orthorhombic NiPt3La4 (Pmm2), Au substituting for Ni (Au_Ni), 1 in 4
functional: HSE
remark: doubtful: it includes the strain energy of another functional's geometry
substitution energy: -0.99 eV